Simulation summary

According to r2SCAN+U, Ca₇Ni₁₂WO₃₂ (#1) (remark: the magnetic order is undecided) has a maximum local magnetic moment of 0.97 Bohr magnetons, a spontaneous magnetization of 0.08 T and an energy by which FM order is favored over the best competing order of 0.0 meV per magnetic atom.
At the r2SCAN level, Ca₇GaTa₃₂O₈₈ (#1) (remark: the magnetic order is undecided) shows a maximum local magnetic moment of 0.19 Bohr magnetons and a spontaneous magnetization of 0.01 T.
According to HSE06, Na₄(O₂)₃ (#9) has a maximum local magnetic moment of 0.32 Bohr magnetons, a spontaneous magnetization of 0.18 T and an energy by which FM order is favored over the best competing order of 11 meV per magnetic atom.
According to r2SCAN, Bi₁₆Ti₁₅VO₅₆ (#2) (remark: the magnetic order is undecided) has a maximum local magnetic moment of 0.80 Bohr magnetons and a spontaneous magnetization of 0.01 T.
According to r2SCAN, CePdCuSi₂ (#119) has a maximum local magnetic moment of 0.80 Bohr magnetons, a spontaneous magnetization of 0.00 T and a magnitude of the spin polarisation of the Fermi-level density of states of 0.00 %.
According to r2SCAN, LiTi3O6 (Cm) (remark: the magnetic order is undecided) has a maximum local magnetic moment of 0.29 Bohr magnetons, a spontaneous magnetization of 0.11 T, a magnitude of the spin polarisation of the Fermi-level density of states of 100 % and an energy by which FM order is favored over the best competing order of 1 meV per magnetic atom.
At the r2SCAN+rVV10 level, Hg7Cd24MoTe32 (P-42m) shows a maximum local magnetic moment of 2.72 Bohr magnetons, a spontaneous magnetization of 0.00 T and an energy by which FM order is favored over the best competing order of -1 meV per magnetic atom.
At the r2SCAN+U+rVV10 level, CuC4H4O4·H2O (Pmn21) (remark: the magnetic order is undecided) shows a maximum local magnetic moment of 0.72 Bohr magnetons, a spontaneous magnetization of 0.08 T and an energy by which FM order is favored over the best competing order of 0.0 meV per magnetic atom.
At the r2SCAN level, VNi₂Pt (#123) (remark: the magnetic order is undecided) shows a maximum local magnetic moment of 1.28 Bohr magnetons, a spontaneous magnetization of 0.00 T, a magnitude of the spin polarisation of the Fermi-level density of states of 0.00 % and an energy by which FM order is favored over the best competing order of -4 meV per magnetic atom.
According to r2SCAN, ThZr2Co9 (R-3m) has a maximum local magnetic moment of 1.55 Bohr magnetons, a spontaneous magnetization of 0.72 T, a magnitude of the spin polarisation of the Fermi-level density of states of 41 % and an energy by which FM order is favored over the best competing order of 30 meV per magnetic atom.
According to r2SCAN, TaMn3 (Fm-3m) has a maximum local magnetic moment of 3.83 Bohr magnetons, a spontaneous magnetization of 0.23 T, a magnitude of the spin polarisation of the Fermi-level density of states of 3 % and an energy by which FM order is favored over the best competing order of -61 meV per magnetic atom.
At the r2SCANh level, Ag₈RhV₇F₄₈ (#148) (remark: the magnetic order is undecided) shows a maximum local magnetic moment of 0.82 Bohr magnetons and a spontaneous magnetization of 0.03 T.
At the r2SCAN+U level, MgVO3 (P-1) shows a maximum local magnetic moment of 0.74 Bohr magnetons and a spontaneous magnetization of 0.00 T.
At the r2SCAN level, MnCo₂ (#164) shows a maximum local magnetic moment of 3.40 Bohr magnetons, a spontaneous magnetization of 2.37 T, a magnitude of the spin polarisation of the Fermi-level density of states of 50 % and an energy by which FM order is favored over the best competing order of 190 meV per magnetic atom.
At the r2SCAN level, Mn₅Rh (#65) (remark: the magnetic order is undecided) shows a maximum local magnetic moment of 3.85 Bohr magnetons, a spontaneous magnetization of 0.45 T, a magnitude of the spin polarisation of the Fermi-level density of states of 10 % and an energy by which FM order is favored over the best competing order of -261 meV per magnetic atom.
According to r2SCANh, Ca23CuSn4O32 (Amm2) (remark: the magnetic order is undecided) has a maximum local magnetic moment of 0.72 Bohr magnetons and a spontaneous magnetization of 0.01 T.
At the HSE06 level, Cu5O2(AsO4)2 (P-1) shows a maximum local magnetic moment of 0.75 Bohr magnetons, a spontaneous magnetization of 0.00 T and an energy by which FM order is favored over the best competing order of -8 meV per magnetic atom.
At the r2SCAN+rVV10 level, TiV₂Mo (#71) shows a maximum local magnetic moment of 0.61 Bohr magnetons, a spontaneous magnetization of 0.00 T, a magnitude of the spin polarisation of the Fermi-level density of states of 0.00 % and an energy by which FM order is favored over the best competing order of -5 meV per magnetic atom.
According to r2SCAN, AuSi₁₅C₁₆ (#217) has a maximum local magnetic moment of 0.33 Bohr magnetons, a spontaneous magnetization of 0.00 T and an energy by which FM order is favored over the best competing order of -34 meV per magnetic atom.
According to r2SCAN, Mn3Fe9Co (P1) has a maximum local magnetic moment of 3.26 Bohr magnetons, a spontaneous magnetization of 2.13 T and a magnitude of the spin polarisation of the Fermi-level density of states of 28 %.
At the r2SCAN level, CrPd₆Te₂ (#107) shows a maximum local magnetic moment of 3.44 Bohr magnetons, a spontaneous magnetization of 0.00 T, a magnitude of the spin polarisation of the Fermi-level density of states of 0.00 % and an energy by which FM order is favored over the best competing order of -70 meV per magnetic atom.
According to r2SCAN, Y₃C (#71) has a maximum local magnetic moment of 0.21 Bohr magnetons, a spontaneous magnetization of 0.00 T, a magnitude of the spin polarisation of the Fermi-level density of states of 0.00 % and an energy by which FM order is favored over the best competing order of -37 meV per magnetic atom.
According to r2SCAN+rVV10, sodium hexabromorhenate (Na₂ReBr₆) (#162) has a maximum local magnetic moment of 1.99 Bohr magnetons, a spontaneous magnetization of 0.00 T and an energy by which FM order is favored over the best competing order of -12 meV per magnetic atom.
According to r2SCAN, Nb9Mn2Ge8 (Pnma) has a maximum local magnetic moment of 3.44 Bohr magnetons, a spontaneous magnetization of 0.00 T, a magnitude of the spin polarisation of the Fermi-level density of states of 0.00 % and an energy by which FM order is favored over the best competing order of -35 meV per magnetic atom.